DFT results

r²SCAN run on monoclinic Ag3SSe in #12 finished: occupation n_4d per Ag atom = 9.8, silver 4d band centre (filled states only, Fermi level at zero) = -3.69 eV, occupation n_4p per Se atom = 4.7, selenium 4p band centre (filled states only, Fermi level at zero) = -2.72 eV, occupation n_3p per S atom = 4.9, sulfur 3p band centre (filled states only, Fermi level at zero) = -2.93 eV
r²SCAN run on rhombohedral Li3Zn2 in #166 finished: occupation n_3d per Zn atom = 10, zinc 3d band centre (filled states only, Fermi level at zero) = -7.22 eV
r2SCAN+rVV10 run on monoclinic SiTe4V2 in #14 finished: occupation n_3d per V atom = 4.0, centroid of the occupied V 3d PDOS (E_VBM = 0) = -1.61 eV, occupation n_3p per Si atom = 2.8, occupation n_5s per Te atom = 1.8, centroid of the occupied Te 5s PDOS (E_VBM = 0) = -11.19 eV, occupation n_5p per Te atom = 4.2
r²SCAN run on orthorhombic Au4BiSn3 in #65 finished: occupation n_5d per Au atom = 9.6, gold 5d band centre (filled states only, Fermi level at zero) = -4.81 eV, occupation n_5s per Sn atom = 1.7, tin 5s band centre (filled states only, Fermi level at zero) = -7.00 eV, occupation n_5p per Sn atom = 2.5, tin 5p band centre (filled states only, Fermi level at zero) = -3.40 eV
r²SCAN run on tetragonal Ba2GaIn3Mg4 in #115 finished: occupation n_5p per Ba atom = 6.0, barium 5p band centre (filled states only, Fermi level at zero) = -13.71 eV, occupation n_5s per In atom = 1.6, indium 5s band centre (filled states only, Fermi level at zero) = -5.29 eV, occupation n_5p per In atom = 3.3, indium 5p band centre (filled states only, Fermi level at zero) = -1.40 eV
r²SCAN run on orthorhombic BiP4Sc6 in #63 finished: occupation n_3d per Sc atom = 1.8, scandium 3d band centre (filled states only, Fermi level at zero) = -2.49 eV, occupation n_6s per Bi atom = 1.7, bismuth 6s band centre (filled states only, Fermi level at zero) = -11.26 eV, occupation n_6p per Bi atom = 4.0, bismuth 6p band centre (filled states only, Fermi level at zero) = -2.78 eV
r²SCAN run on rhombohedral In6Zn7 in #166 finished: occupation n_3d per Zn atom = 10, zinc 3d band centre (filled states only, Fermi level at zero) = -7.94 eV, occupation n_5s per In atom = 1.4, indium 5s band centre (filled states only, Fermi level at zero) = -5.05 eV, occupation n_5p per In atom = 2.3, indium 5p band centre (filled states only, Fermi level at zero) = -3.55 eV
r²SCAN run on Ti5AuIn4 in P4/mmm finished: occupation n_3d per Ti atom = 2.9, titanium 3d band centre (filled states only, Fermi level at zero) = -1.38 eV, occupation n_5d per Au atom = 9.5, gold 5d band centre (filled states only, Fermi level at zero) = -5.24 eV, occupation n_5s per In atom = 1.1, indium 5s band centre (filled states only, Fermi level at zero) = -6.33 eV
r2SCAN+rVV10 run on K3Sc2NpTe6 in C2/m finished: occupation n_3p per K atom = 6.0, centroid of the occupied K 3p PDOS (E_VBM = 0) = -14.36 eV, occupation n_3d per Sc atom = 1.6, centroid of the occupied Sc 3d PDOS (E_VBM = 0) = -2.29 eV, occupation n_6d per Np atom = 2.0, occupation n_5f per Np atom = 4.2
r2SCAN+rVV10 run on tetragonal Bi2SbSr in #123 finished: occupation n_6s per Bi atom = 1.9, bismuth 6s band centre (filled states only, Fermi level at zero) = -10.89 eV, occupation n_6p per Bi atom = 3.4, bismuth 6p band centre (filled states only, Fermi level at zero) = -2.59 eV, occupation n_5s per Sb atom = 1.9, antimony 5s band centre (filled states only, Fermi level at zero) = -8.94 eV
r²SCAN run on HfZnPN in R-3m finished: occupation n_2p per N atom = 4.1, centroid of the occupied N 2p PDOS (E_VBM = 0) = -4.27 eV
r2SCAN+rVV10 run on triclinic C18H12Br2F4N2 in #2 finished: occupation n_4p per Br atom = 4.9, centroid of the occupied Br 4p PDOS (E_VBM = 0) = -2.44 eV, occupation n_2p per F atom = 5.2, centroid of the occupied F 2p PDOS (E_VBM = 0) = -6.26 eV
r²SCAN run on Hf2ZrCo4As4 in Pm finished: occupation n_4s per As atom = 1.5, arsenic 4s band centre (filled states only, Fermi level at zero) = -12.28 eV, occupation n_4p per As atom = 3.8, arsenic 4p band centre (filled states only, Fermi level at zero) = -4.51 eV
r2SCAN+rVV10 run on orthorhombic C2H5ClZn in #61 finished: occupation n_3d per Zn atom = 10, centroid of the occupied Zn 3d PDOS (E_VBM = 0) = -5.65 eV, occupation n_2p per C atom = 3.5, centroid of the occupied C 2p PDOS (E_VBM = 0) = -3.37 eV, occupation n_1s per H atom = 0.7, centroid of the occupied H 1s PDOS (E_VBM = 0) = -4.34 eV
r²SCAN run on CuH4P2O6 in P21/c finished: occupation n_2p per O atom = 5.0, centroid of the occupied O 2p PDOS (E_VBM = 0) = -3.78 eV
r2SCAN+rVV10 run on monoclinic Se4TiZr in #10 finished: occupation n_4d per Zr atom = 2.7, occupation n_3d per Ti atom = 2.6, titanium 3d band centre (filled states only, Fermi level at zero) = -2.97 eV, occupation n_4p per Se atom = 4.5, selenium 4p band centre (filled states only, Fermi level at zero) = -2.88 eV